Relaxed structures from a DFT study of Ca on Ga's site at the perfect basal screw dislocation in GaN (P63mc)

They can include metastable forms and reference structures, such as a clean host or a free molecule. Learned potentials proposed many of the starting structures, and made any amorphous part.

The defect in the dipole's cell (CaGa287N288, charge +1, net moment 2 μB), relaxed in r2SCAN:
576
Lattice="16.6421 -15.5336 1.5917 16.5744 15.5336 -1.592 0 0 12.7345" pbc="T T T"
N 23.268 7.444 -0.674
Ga 10.363 8.085 -0.635
N 12.204 7.45 -0.48
Ga 21.432 8.092 -0.511
N 21.437 10.044 -0.489
Ga 12.221 10.643 -0.489
N 21.427 4.873 -0.409
Ga 12.218 5.498 -0.423
N 17.74 7.456 -0.407
Ga 15.9 8.087 -0.4
N 15.902 10.037 -0.4
Ga 17.742 10.677 -0.393
Ga 21.397 2.923 -0.265
N 15.905 4.862 -0.319
Ga 17.741 5.506 -0.328
N 17.738 12.628 -0.314
Ga 15.901 13.261 -0.289
N 12.204 2.263 -0.19
Ga 15.893 2.913 -0.155
N 17.725 2.272 -0.149
N 15.918 -0.319 0.123
N 21.371 -0.337 0.123
Ga 17.744 0.325 0.086
Ga 12.239 0.318 0.177
Ga 23.178 0.312 0.177
N 3.862 2.274 0.215
Ga 29.735 2.907 0.239
N 17.762 -2.907 0.302
Ga 15.924 -2.27 0.288
N 12.244 -2.917 0.389
Ga 21.436 -2.284 0.368
N 10.429 -0.322 0.378
N 23.265 -2.944 0.544
Ga 10.412 -2.267 0.537
N 25.994 2.198 0.456
Ga 23.294 -4.88 0.614
Ga 7.608 2.903 0.558
N 7.613 4.853 0.607
N 10.404 -5.497 0.665
Ga 26.042 5.494 0.661
N 27.007 -5.49 0.93
Ga 6.701 -4.846 0.947
N 9.43 7.445 0.941
Ga 24.2 8.091 0.896
N 6.691 -2.891 0.971
Ga 27.033 -2.341 0.989
N 27.133 -0.448 0.967
Ga 24.2 2.887 1.038
N 24.215 4.843 0.993
Ga 9.442 5.49 0.958
N 20.502 7.459 1.095
Ga 13.139 8.077 1.121
N 13.145 10.023 1.11
Ga 20.506 10.679 1.119
N 28.871 -2.951 1.209
Ga 4.855 -2.271 1.182
N 9.392 2.248 1.239
N 13.147 4.86 1.193
Ga 20.502 5.511 1.185
N 14.978 7.448 1.191
Ga 18.664 8.093 1.178
N 18.666 10.043 1.19
Ga 14.981 10.67 1.194
Ga 6.646 0.351 1.323
N 18.665 4.869 1.269
Ga 14.984 5.499 1.26
N 14.98 12.621 1.287
Ga 18.662 13.266 1.286
N 4.84 -0.319 1.4
Ga 28.854 0.31 1.428
N 20.477 2.27 1.373
Ga 13.136 2.912 1.392
Ga 18.649 2.919 1.421
N 32.542 -0.322 1.476
Ga 1.155 0.327 1.496
N 14.969 2.27 1.452
N 18.663 -0.32 1.704
Ga 14.996 0.321 1.7
Ga 20.481 0.33 1.692
N 14.997 -13.266 1.751
Ga 18.681 -12.613 1.765
N 24.038 -0.381 1.8
N 13.173 -0.322 1.783
N 28.79 2.25 1.828
Ga 4.796 2.926 1.845
N 18.697 -10.664 1.921
Ga 15.013 -10.033 1.939
N 15.006 -2.909 1.898
Ga 18.682 -2.27 1.885
N 13.177 -10.681 2.019
Ga 20.533 -10.024 2
N 15.006 -8.083 2.001
Ga 18.692 -7.441 2.006
N 18.693 -5.491 1.989
Ga 15.007 -4.859 1.993
Ga 20.532 -4.86 2.05
N 20.521 -2.908 1.975
Ga 13.169 -2.272 1.954
Ga 9.443 0.319 1.961
N 6.592 2.244 2.026
N 20.531 -8.077 2.088
Ga 13.167 -7.446 2.075
N 13.17 -5.498 2.082
Ga 24.174 -2.27 2.137
Ga 26.973 2.941 2.051
N 24.242 -5.484 2.243
N 9.463 -2.904 2.17
N 26.996 4.879 2.214
Ga 6.663 5.49 2.186
N 9.462 -8.088 2.255
Ga 24.236 -7.446 2.287
Ga 9.472 -4.855 2.269
N 7.634 -5.489 2.517
Ga 26.073 -4.83 2.506
N 23.27 7.45 2.507
Ga 10.364 8.088 2.543
N 26.057 -2.839 2.594
Ga 7.64 -2.255 2.553
N 10.387 4.851 2.59
Ga 23.273 5.497 2.595
N 12.204 7.451 2.704
Ga 21.433 8.094 2.672
N 21.436 10.046 2.694
Ga 12.219 10.658 2.693
N 3.924 -2.902 2.773
Ga 29.786 -2.28 2.828
N 7.688 -0.31 2.764
N 23.23 2.26 2.764
Ga 10.377 2.908 2.827
N 21.431 4.875 2.775
Ga 12.218 5.499 2.761
N 17.74 7.456 2.776
Ga 15.901 8.088 2.783
N 15.904 10.038 2.784
Ga 17.743 10.678 2.791
Ca 25.971 0.281 2.856
Ga 21.411 2.929 2.925
N 15.906 4.863 2.865
Ga 17.743 5.506 2.855
N 17.739 12.629 2.869
Ga 15.903 13.264 2.896
N 29.783 -0.325 3.013
Ga 3.906 0.339 3.039
N 12.203 2.263 2.993
N 17.727 2.274 3.036
Ga 15.894 2.914 3.029
N 2.082 -0.317 3.059
Ga 31.616 0.322 3.084
N 17.758 -13.26 3.335
N 15.922 -0.318 3.31
N 21.393 -0.322 3.346
Ga 17.749 0.327 3.277
Ga 23.176 0.357 3.321
Ga 15.927 -12.617 3.354
Ga 12.238 0.318 3.36
N 3.862 2.275 3.397
Ga 29.746 2.919 3.422
N 15.937 -10.669 3.517
Ga 17.774 -10.025 3.518
N 17.764 -2.904 3.489
Ga 15.926 -2.268 3.473
N 21.464 -10.657 3.592
Ga 12.254 -10.022 3.631
N 17.77 -8.076 3.593
Ga 15.93 -7.442 3.59
N 15.932 -5.493 3.586
Ga 17.769 -4.855 3.572
N 12.244 -2.916 3.572
Ga 21.445 -2.274 3.566
N 10.428 -0.322 3.561
N 12.241 -8.076 3.677
Ga 21.463 -7.444 3.69
N 21.465 -5.491 3.66
Ga 12.242 -4.864 3.679
Ga 10.412 -2.268 3.721
N 26.033 2.443 3.71
Ga 7.608 2.904 3.741
Ga 10.396 -7.449 3.834
N 10.403 -5.496 3.848
Ga 23.301 -4.848 3.813
N 23.288 -2.893 3.765
N 7.613 4.854 3.788
N 23.302 -8.087 3.857
Ga 26.049 5.489 3.859
N 27.012 -5.485 4.104
Ga 6.701 -4.846 4.13
Ga 9.442 5.492 4.14
N 9.43 7.447 4.121
Ga 24.203 8.089 4.081
N 6.691 -2.891 4.155
N 24.205 4.889 4.187
Ga 27.059 -2.266 4.275
Ga 24.228 2.935 4.257
N 20.504 7.461 4.279
Ga 13.137 8.082 4.304
N 13.142 10.032 4.292
Ga 20.506 10.681 4.302
N 28.877 -2.93 4.397
Ga 4.855 -2.271 4.365
N 9.392 2.248 4.421
N 13.147 4.859 4.375
Ga 14.983 5.501 4.443
Ga 20.505 5.513 4.37
N 14.976 7.451 4.374
Ga 18.664 8.093 4.361
N 18.666 10.044 4.373
Ga 14.982 10.671 4.378
Ga 6.645 0.351 4.506
N 18.667 4.872 4.453
N 14.987 12.62 4.473
Ga 18.663 13.267 4.47
N 4.84 -0.319 4.582
N 14.968 2.27 4.635
N 20.479 2.279 4.557
Ga 13.136 2.912 4.575
Ga 18.65 2.923 4.605
N 27.204 -0.372 4.663
N 32.545 -0.318 4.658
Ga 1.158 0.329 4.676
Ga 28.932 0.34 4.682
N 15.002 -13.264 4.932
Ga 18.682 -12.611 4.946
N 18.676 -0.316 4.894
Ga 14.996 0.322 4.885
Ga 20.495 0.345 4.902
N 13.173 -0.322 4.967
N 28.842 2.284 5.024
Ga 4.795 2.926 5.027
N 18.698 -10.662 5.102
Ga 15.016 -10.027 5.122
N 15.006 -2.907 5.082
Ga 13.168 -2.272 5.137
Ga 18.686 -2.267 5.071
N 24.349 -0.292 5.087
Ga 9.442 0.319 5.144
N 13.178 -10.668 5.2
Ga 20.535 -10.021 5.182
N 15.009 -8.078 5.184
Ga 18.694 -7.439 5.189
N 18.696 -5.489 5.173
Ga 15.009 -4.857 5.176
Ga 20.535 -4.856 5.236
N 20.525 -2.902 5.163
N 6.592 2.244 5.208
Ga 27.019 2.979 5.237
N 20.534 -8.072 5.27
Ga 13.171 -7.439 5.259
N 13.171 -5.492 5.265
N 9.466 -8.085 5.442
N 24.241 -5.493 5.426
N 9.462 -2.903 5.354
Ga 24.256 -2.244 5.356
N 27.011 4.911 5.434
Ga 6.662 5.488 5.369
Ga 24.233 -7.449 5.47
Ga 9.471 -4.855 5.453
N 7.634 -5.489 5.701
Ga 26.077 -4.862 5.689
Ga 7.64 -2.255 5.736
N 23.268 7.459 5.698
Ga 10.366 8.079 5.729
N 26.067 -2.911 5.788
N 10.387 4.851 5.772
Ga 23.27 5.509 5.786
N 7.687 -0.31 5.947
N 23.217 2.26 5.937
Ga 12.219 5.498 5.944
N 12.206 7.448 5.886
Ga 21.431 8.097 5.857
N 21.436 10.049 5.878
Ga 12.213 10.665 5.875
N 3.924 -2.901 5.957
Ga 29.798 -2.27 6.021
Ga 10.377 2.907 6.01
N 15.906 4.864 6.048
N 21.431 4.88 5.963
Ga 17.742 5.507 6.039
N 17.74 7.457 5.96
Ga 15.901 8.088 5.966
N 15.904 10.038 5.968
Ga 17.743 10.677 5.974
Ga 26.094 0.356 6.061
Ga 21.411 2.931 6.112
N 17.742 12.628 6.054
Ga 15.906 13.263 6.083
N 2.082 -0.316 6.244
N 29.851 -0.324 6.244
Ga 3.906 0.339 6.223
N 12.202 2.262 6.176
N 17.725 2.275 6.217
Ga 15.893 2.915 6.212
Ga 31.655 0.329 6.288
N 17.762 -13.259 6.517
Ga 15.932 -12.614 6.537
N 15.923 -0.318 6.493
N 21.462 -0.316 6.519
Ga 12.236 0.317 6.543
Ga 17.75 0.329 6.461
Ga 23.272 0.357 6.538
N 3.863 2.274 6.58
Ga 29.77 2.925 6.616
N 15.939 -10.666 6.7
Ga 17.776 -10.024 6.7
N 17.764 -2.904 6.671
Ga 15.926 -2.268 6.657
Ga 21.463 -2.269 6.748
N 10.427 -0.322 6.744
N 21.463 -10.658 6.774
Ga 12.267 -10.011 6.824
N 17.772 -8.075 6.775
Ga 15.932 -7.441 6.774
N 15.932 -5.491 6.77
N 21.47 -5.489 6.843
Ga 17.77 -4.855 6.756
N 12.243 -2.916 6.756
N 26.017 2.256 6.802
N 12.247 -8.066 6.861
Ga 21.464 -7.443 6.874
Ga 12.243 -4.863 6.864
N 23.302 -2.884 6.942
Ga 10.412 -2.268 6.904
Ga 7.607 2.901 6.923
N 23.301 -8.092 7.04
Ga 10.4 -7.446 7.017
N 10.404 -5.493 7.033
Ga 23.307 -4.844 6.992
N 7.612 4.85 6.971
Ga 26.051 5.514 7.047
N 27.015 -5.501 7.29
Ga 6.701 -4.845 7.314
N 6.691 -2.89 7.339
Ga 9.441 5.487 7.323
N 9.429 7.44 7.305
Ga 24.2 8.098 7.268
Ga 27.028 -2.266 7.418
Ga 24.216 2.911 7.423
N 24.221 4.862 7.366
Ga 4.855 -2.271 7.55
N 20.502 7.463 7.463
Ga 13.137 8.083 7.485
Ga 18.663 8.094 7.546
N 13.14 10.033 7.472
Ga 20.507 10.68 7.487
N 28.858 -2.918 7.575
N 27.064 -0.327 7.642
N 9.392 2.247 7.605
N 13.147 4.858 7.558
N 18.665 4.871 7.636
Ga 14.982 5.501 7.626
Ga 20.501 5.515 7.554
N 14.976 7.451 7.557
N 18.666 10.044 7.558
Ga 14.979 10.67 7.56
Ga 6.645 0.35 7.69
N 20.473 2.274 7.734
N 14.978 12.621 7.655
Ga 18.664 13.265 7.655
N 4.84 -0.319 7.767
Ga 28.872 0.321 7.824
N 14.967 2.27 7.817
Ga 13.135 2.911 7.758
Ga 18.647 2.921 7.787
N 32.562 -0.322 7.86
Ga 1.167 0.329 7.868
N 15.025 -13.259 8.124
Ga 18.683 -12.612 8.131
N 13.17 -0.322 8.149
N 18.688 -0.316 8.069
Ga 14.993 0.322 8.066
Ga 20.515 0.337 8.068
N 28.822 2.265 8.191
Ga 4.795 2.924 8.211
N 18.698 -10.662 8.286
Ga 15.025 -10.026 8.31
N 15.004 -2.909 8.264
N 20.528 -2.904 8.338
Ga 13.168 -2.272 8.321
Ga 18.689 -2.268 8.251
N 24.303 -0.307 8.316
Ga 9.443 0.318 8.328
N 13.191 -10.665 8.391
Ga 20.534 -10.023 8.364
N 15.011 -8.077 8.369
Ga 13.172 -7.441 8.447
Ga 18.694 -7.44 8.372
N 18.696 -5.49 8.355
Ga 15.008 -4.858 8.36
Ga 20.535 -4.857 8.417
N 6.592 2.243 8.393
Ga 26.994 2.913 8.388
N 20.534 -8.075 8.451
N 13.171 -5.494 8.452
N 9.463 -2.902 8.538
Ga 24.246 -2.255 8.549
N 9.463 -8.073 8.631
N 24.241 -5.497 8.606
Ga 9.472 -4.853 8.637
N 26.996 4.854 8.594
Ga 6.662 5.483 8.552
Ga 24.233 -7.453 8.651
N 7.633 -5.483 8.886
Ga 26.077 -4.865 8.866
Ga 7.64 -2.255 8.92
N 23.268 7.448 8.879
Ga 10.366 8.073 8.91
N 26.065 -2.913 8.955
N 10.387 4.849 8.956
Ga 23.27 5.495 8.965
Ga 21.432 8.094 9.041
N 3.925 -2.901 9.142
N 7.687 -0.31 9.131
N 23.201 2.248 9.114
N 21.429 4.877 9.143
Ga 12.22 5.495 9.127
N 12.207 7.445 9.068
N 17.739 7.456 9.143
Ga 15.9 8.087 9.15
N 21.437 10.046 9.062
Ga 12.211 10.658 9.059
Ga 29.785 -2.278 9.198
Ga 26.035 0.324 9.191
Ga 10.377 2.906 9.194
N 15.904 4.863 9.231
Ga 17.74 5.507 9.222
N 15.902 10.038 9.15
Ga 17.742 10.677 9.158
N 17.738 12.628 9.237
Ga 21.399 2.927 9.29
Ga 15.902 13.261 9.263
N 2.087 -0.318 9.434
N 29.799 -0.329 9.394
Ga 3.909 0.339 9.41
N 12.203 2.262 9.36
N 17.722 2.273 9.397
Ga 15.891 2.914 9.394
Ga 31.622 0.322 9.46
Ga 17.746 0.326 9.633
N 17.768 -13.259 9.706
Ga 15.939 -12.615 9.729
N 15.919 -0.319 9.671
N 21.438 -0.324 9.705
Ga 12.237 0.317 9.727
N 17.762 -2.907 9.849
Ga 15.925 -2.269 9.838
Ga 23.241 0.348 9.752
N 3.865 2.274 9.767
Ga 29.747 2.91 9.793
N 15.943 -10.668 9.889
Ga 17.778 -10.025 9.886
Ga 17.769 -4.857 9.937
N 12.244 -2.916 9.94
Ga 21.452 -2.277 9.93
N 10.428 -0.322 9.928
N 21.462 -10.66 9.958
Ga 12.255 -10.031 10.003
N 12.24 -8.082 10.045
N 17.772 -8.077 9.959
Ga 15.932 -7.443 9.96
N 15.931 -5.493 9.954
N 21.465 -5.497 10.024
Ga 12.243 -4.863 10.049
N 25.994 2.236 9.97
Ga 21.462 -7.449 10.056
N 23.288 -2.903 10.121
Ga 10.412 -2.267 10.088
Ga 7.608 2.903 10.109
N 23.3 -8.098 10.221
Ga 10.399 -7.444 10.205
N 10.404 -5.493 10.218
Ga 23.302 -4.859 10.173
N 7.612 4.853 10.157
Ga 26.048 5.486 10.219
Ga 24.202 8.087 10.45
N 27.015 -5.51 10.469
Ga 6.701 -4.844 10.5
N 6.692 -2.89 10.524
N 24.215 4.851 10.547
Ga 9.443 5.487 10.509
N 9.432 7.441 10.492
Ga 27.019 -2.288 10.585
Ga 24.2 2.901 10.597
N 20.501 7.46 10.646
Ga 4.856 -2.271 10.734
N 27.041 -0.344 10.735
N 13.146 4.859 10.744
Ga 20.5 5.512 10.736
N 14.977 7.449 10.741
Ga 13.137 8.077 10.668
Ga 18.662 8.093 10.729
N 13.141 10.025 10.654
N 18.665 10.043 10.741
Ga 14.979 10.667 10.744
Ga 20.506 10.679 10.67
N 28.853 -2.927 10.759
N 9.392 2.248 10.79
N 18.663 4.871 10.819
Ga 14.983 5.499 10.81
N 14.979 12.618 10.837
Ga 18.662 13.265 10.837
Ga 6.647 0.351 10.875
N 20.463 2.273 10.915
Ga 13.135 2.911 10.943
N 4.842 -0.32 10.953
N 32.545 -0.323 11.031
Ga 1.158 0.328 11.048
Ga 28.845 0.308 10.993
N 14.968 2.27 11.002
Ga 18.641 2.921 10.969
N 18.658 -0.322 11.245
Ga 14.995 0.321 11.248
Ga 20.476 0.333 11.238
N 15.006 -13.265 11.303
Ga 18.685 -12.612 11.318
N 13.172 -0.322 11.333
N 15.005 -2.91 11.448
Ga 18.68 -2.271 11.432
N 28.803 2.25 11.374
Ga 4.796 2.925 11.397
N 18.698 -10.664 11.473
Ga 15.016 -10.031 11.493
Ga 20.535 -10.026 11.549
N 18.691 -5.494 11.538
Ga 15.007 -4.86 11.544
N 20.513 -2.917 11.515
Ga 13.169 -2.272 11.504
N 24.276 -0.326 11.483
Ga 9.444 0.319 11.512
N 13.18 -10.678 11.573
N 15.008 -8.082 11.552
N 20.532 -8.079 11.635
Ga 13.167 -7.449 11.63
Ga 18.692 -7.443 11.557
N 13.17 -5.5 11.635
Ga 20.53 -4.866 11.598
N 6.593 2.244 11.577
Ga 26.974 2.889 11.577
N 9.462 -2.903 11.722
Ga 24.23 -2.278 11.724
Ga 6.663 5.487 11.74
N 9.465 -8.094 11.81
Ga 24.232 -7.466 11.832
N 24.235 -5.517 11.784
Ga 9.471 -4.854 11.821
N 26.987 4.834 11.774
Ga 26.068 -4.886 12.041
N 7.635 -5.491 12.069
N 26.048 -2.943 12.115
Ga 7.64 -2.254 12.105
N 10.387 4.85 12.142
Ga 23.269 5.49 12.148
N 3.924 -2.902 12.325
N 7.689 -0.31 12.315
Ga 26.008 0.29 12.323
N 23.194 2.232 12.293
Ga 29.784 -2.286 12.379
Ga 10.378 2.907 12.379
N 2.082 -0.318 12.613
N 29.802 -0.335 12.555
Ga 3.906 0.339 12.592
Ga 31.624 0.323 12.638
N 17.759 -13.261 12.888
Ga 15.928 -12.618 12.908
N 15.938 -10.671 13.07
N 21.463 -10.658 13.144
Ga 17.774 -10.027 13.07
N 17.77 -8.078 13.144
Ga 15.93 -7.444 13.143
N 15.931 -5.495 13.138
Ga 17.768 -4.858 13.122
Ga 12.246 -10.041 13.186
N 12.237 -8.09 13.229
Ga 21.459 -7.454 13.242
N 21.455 -5.506 13.209
Ga 12.243 -4.864 13.23
N 23.301 -8.092 13.412
Ga 10.397 -7.449 13.384
